gas-phase reaction Co(tmeda)Cl2 → Co(CH3N(CH2)CH2CH2N(CH3)CH3)Cl + HCl, tmeda: tetramethylethylenediamine; RPBE//ωB97M-V (remark: the same calculation in ωB97M-V missed its lab check on main-group barriers; the saddle lies below the separated products; a bond opens before this saddle, over an unknown barrier); ΔH‡(298 K), single step: 188.8 kJ/mol
Σ83 coincidence site lattice (119)[1-10] symmetric tilt boundary in fcc Al; RPBE (remark: not checked against measurements); ideal work of separation: 1.35 J/m²